{"formula": "C14 HfFe2", "sg": "P63/mmc", "xc": "r2SCAN", "energy of the cheapest swap of two unlike atoms [eV]": 2.11}
{"formula": "MgPtSi", "sg": "Pnma, no. 62", "case": "(1 0 1) slab", "xc": "r2SCAN", "surface energy [J/m²]": 1.2}